First-principles data

Crystal, Case, Functional, Remark, Log10 of the forward rate constant in s⁻¹ (200 °C), Log10 of the forward rate constant in s⁻¹ (300 °C), Log10 of the forward rate constant in s⁻¹ (400 °C)
H2* → 2 H* on O-precovered Ru(0001) (11.8 O/nm²), surface cell area 1.02 nm², harmonic transition-state theory on r²SCAN+rVV10//rev-vdW-DF2, "the same calculation in rev-vdW-DF2 missed its lab check on clean surfaces' barriers; a stray imaginary mode, so a lower structure may lie near", 9.3, 9.4, 9.4